{"formula": "second transition state of H2SO4-aided water attack on the SiO2 model cluster Si(OSiH3)3-OH in aqueous solution (Si–O cleavage pathway)", "case": "3 further explicit waters, etchant at 1 mol/L, its parts already together, associative path; at this point: Si-O breaks and H transfer", "xc": "ωB97M-V/SMD//B3LYP-D4", "WBI(Si–O_leaving)": 0.22, "intrinsic atomic orbital partial charge on the central silicon atom [e]": 1.91, "q_IAO(leaving O) [e]": -0.73}
{"formula": "second transition state in the aqueous cleavage of the Si-O bond of SiF3-OAl(OH)3⁻ (a cluster model of a silicate of Al) by water (helped by H3PO4)", "case": "3 further explicit waters, etchant at 1 mol/L, associative path; at this point: 2 H transfers", "xc": "ωB97M-V/SMD//B3LYP-D4", "WBI(Si–O_leaving)": 0.66, "intrinsic atomic orbital partial charge on the central silicon atom [e]": 2.00, "q_IAO(leaving O) [e]": -0.93}
{"formula": "second intermediate along the pathway by which H3PO4 breaks the Si–O bond of Si(OH)F2-OSiH3 (a cluster representing SiO2) in water", "case": "no further explicit waters, etchant at 1 mol/L, associative path; at this point: adduct", "xc": "ωB97M-V/SMD//B3LYP-D4", "WBI(Si–O_leaving)": 0.38, "intrinsic atomic orbital partial charge on the central silicon atom [e]": 2.00, "q_IAO(leaving O) [e]": -0.84}
{"formula": "third transition state of the Si-O cleavage reaction in the aqueous etching of SiO2 by H3PO4 (modeled with the Si(OH)2F-OSiH3 cluster)", "case": "6 further explicit waters, etchant at 1 mol/L, associative path; at this point: Si-O breaks", "xc": "ωB97M-V/SMD//B3LYP-D4", "WBI(Si–O_leaving)": 0.18, "intrinsic atomic orbital partial charge on the central silicon atom [e]": 1.96, "q_IAO(leaving O) [e]": -0.88}
{"formula": "second intermediate of the Si(OH)2F–OSi(OH)3 cluster (modelling SiO2) during hydrolytic cleavage of its Si–O bond in water", "case": "6 further explicit waters, in pure water, associative path; at this point: adduct", "xc": "ωB97M-V/SMD//B3LYP-D4", "WBI(Si–O_leaving)": 0.56, "intrinsic atomic orbital partial charge on the central silicon atom [e]": 1.92, "q_IAO(leaving O) [e]": -1.05}
{"formula": "second intermediate in the aqueous cleavage of the Si-O bond of Si(NH2)(OH)2-OSiH3 (a cluster model of silicon oxynitride) by OH⁻ with N(CH3)4⁺", "case": "3 further explicit waters, etchant at 1 mol/L, its parts already together, associative path; at this point: adduct", "xc": "ωB97M-V/SMD//B3LYP-D4", "WBI(Si–O_leaving)": 0.57, "intrinsic atomic orbital partial charge on the central silicon atom [e]": 1.84, "q_IAO(leaving O) [e]": -1.04}
{"formula": "first transition state in the aqueous cleavage of the Si-O bond of Si(OH)F2-OSi(OH)3 (a cluster model of SiO2) by HF with H3PO4", "case": "3 further explicit waters, etchant at 1 mol/L, its parts already together, associative path; at this point: Si-F forms and H transfer", "xc": "ωB97M-V/SMD//B3LYP-D4", "WBI(Si–O_leaving)": 0.73, "intrinsic atomic orbital partial charge on the central silicon atom [e]": 2.03, "q_IAO(leaving O) [e]": -1.02, "Wiberg bond index (WBI) for the incipient Si–F bond": 0.21}